Calculated properties

At the r2SCAN+rVV10 level, KTl3Cl4 (potassium thallium chloride) (No. 229) shows a K0 of 30 GPa.
According to r2SCAN, B2 HfRu (No. 221) has a K0 of 209 GPa.
According to r2SCAN, Ca1 O4 Sr1 (No. 13) has a K0 of 89 GPa.
According to r2SCAN+rVV10, PbZn(BO3)2 (R-3) has a K0 of 157 GPa.
At the r2SCAN+rVV10 level, Pt3Te2 (platinum telluride) (No. 155) shows a K0 of 126 GPa.
At the r2SCAN level, B9 C19 K3 N4 (No. 187) shows a K0 of 92 GPa.
According to r2SCAN, LiCdInI4 (lithium cadmium indium iodide) (No. 62) has a K0 of 15 GPa.
At the r2SCAN+rVV10 level, ZnTeO3 (Pnma) shows a K0 of 99 GPa.
At the r2SCAN level, Au4AlO2 (R-3m) shows a K0 of 172 GPa.
At the r2SCAN+rVV10 level, As4 Cs2 In2 K2 Mg1 (No. 50) shows a K0 of 25 GPa.
At the r2SCAN level, Zr3O3N2 (C2/c) shows a K0 of 169 GPa.
At the PBEsol level, TiTaAuB (titanium tantalum gold boride) (No. 63) shows a K0 of 220 GPa.
At the r2SCAN level, N3 Nb4 O5 (No. 8) shows a K0 of 173 GPa.
At the r2SCAN level, Cs4Li4Cu2Ga2Se5S3 (P1) shows a K0 of 26 GPa.
According to r2SCAN, garnet-type Na3Sc2V3O12 has a K0 of 80 GPa.
At the r2SCAN level, MgPt (P63/mmc) shows a K0 of 97 GPa.